DFT results

| Formula | Symmetry | System | Functional | Remark | Result |
|---|---|---|---|---|---|
| Au2ZnAt4 | P-42m | substitutional Mg impurity at the Au site (Mg_Au), 1 in every 8 substituted | DFT (PBEsol) | - | energy of substitution -1.15 eV |
| SnGe2Si3N8 | R-3m | neutral N monovacancy (V_N) (next to 1 Ge and 3 Si), supercell size: 28 atoms | HSE06 hybrid DFT | - | calculated widest band gap in the vicinity of the Fermi level 1.104 eV; calculated gap between the highest occupied and lowest unoccupied levels 0.000 eV |
| MgZn2Se2Te | P21 | neutral H interstitial, 24-atom cell | revTPSS | - | calculated widest band gap in the vicinity of the Fermi level 1.760 eV; calculated gap between the highest occupied and lowest unoccupied levels 0.000 eV |
| (100)-oriented CdHg4S2Se3 surface | Imm2 | 8.5 Å thin film | DFT-LDA | - | calculated Eg (direct) 0.676 eV |
| TiMnCoGe | F-43m | - | optPBE-vdW | doubtful: the gap is so narrow that the bands may be crossed or inverted | calculated band-gap energy 0.12 eV |
| MgAg2SiSSe3 | Cm | (010) surface, 8.1 Å film | DFT (PBEsol) | - | conduction band minimum below the vacuum level 4.17 eV |
| (010)-oriented Ga2SSeTe surface | Cm | 9.7 Å thin film | MS1 | - | conduction band minimum below the vacuum level 3.71 eV |
| Hf2CoCu3Al2 | P3m1 | neutral Hf monovacancy (V_Hf) (8-fold site), 32-atom cell, chemical potentials of the pure elements | r2SCAN+SOC | doubtful: it includes the strain energy of another functional's geometry | energy of formation 3.68 eV |
| MgGdIn | P-62m | neutral In monovacancy (V_In) (next to 3 Gd and 6 Mg), 27-atom cell, chemical potentials of the pure elements | MACE-MPA-0 (machine-learned potential) | - | energy of formation 2.06 eV |
| chalcopyrite-type zinc tin antimonide | - | substitutional P impurity at the Sn site (P_Sn), 1 in every 8 substituted | DFT-LDA | doubtful: it includes the strain energy of another functional's geometry | energy of substitution 1.00 eV |
| (001)-oriented MgPd2 surface | Pnma | 12.2 Å thin film | DFT (PBEsol) | - | calculated band-gap energy 0.00 eV |
| Mn5Si3-type Zr5Si3 | P63/mcm | Mn substituting for Si, 1 in 12 | HSE06 hybrid DFT | - | DOS within ~0.4 eV of EF 0.398 states/eV per atom; spin polarization near the Fermi level -4.22 %; net spin magnetization integrated over the cell 4.523 Bohr magnetons; highest spin moment of any atom 4.266 Bohr magnetons |
| (001)-oriented Fe2Pd5 surface | C2/c | 7.0 Å thin film | HSE06 hybrid DFT | - | calculated band-gap energy 0.00 eV |
| (110)-oriented Ba4SbBr5 surface | C2/m | 14.2 Å thin film | DFT-LDA | - | IP 4.16 eV |
| GeHfO3 | R3m | substitutional vanadium impurity at the Hf site, 1 in every 9 substituted | r2SCAN meta-GGA | - | calculated widest band gap in the vicinity of the Fermi level 1.100 eV; calculated gap between the highest occupied and lowest unoccupied levels 0.957 eV |
| Ca2PdO3 | Immm | - | vdW-DF-cx | - | volume per atom 13.1 Å³ per atom |
| LiCu3ZrSe4 | P-43m | - | LAK | doubtful: it includes the strain energy of another functional's geometry | heat of formation -0.86 eV atom⁻¹ |
| Zn3S2Se | P3m1 | As substituting for Se, 1 in 4 | DFT (PBEsol) | doubtful: the moment doesn't fit the electron count, so bands are partly filled on this k-mesh | net spin magnetization integrated over the cell 0.556 Bohr magnetons; highest spin moment of any atom 0.111 Bohr magnetons |
| Ti5Ga2N3 | R-3m | neutral Ti monovacancy (V_Ti) (site 3 of 3), supercell size: 40 atoms | DFT (PBEsol) | - | DOS within ~0.4 eV of EF 0.420 states/eV per atom |
| (110)-oriented WPt2Cu surface | P4/mmm | 3.9 Å thin film | DFT (PBEsol) | - | work function φ 5.13 eV |
| (100)-oriented ordered ZnS0.4Te0.6 surface | I-4m2 | 8.2 Å thin film | HSE12s | - | calculated Eg (direct) 2.446 eV |
| TiPSe | Immm | (100) surface, 10.0 Å film | v2-sregTM | - | work function φ 4.92 eV |
| Mg2TiGa | P4/mmm | neutral Ti vacancy, 32-atom cell | PBEsol+DMFT | - | largest screened d-shell local moment in the paramagnetic phase 0.492 Bohr magnetons; largest instantaneous d-shell moment m_inst 1.813 Bohr magnetons |
| Zr2CoPd3Ge3 | Amm2 | - | DFT-LDA | doubtful: it includes the strain energy of another functional's geometry | heat of formation -0.65 eV atom⁻¹ |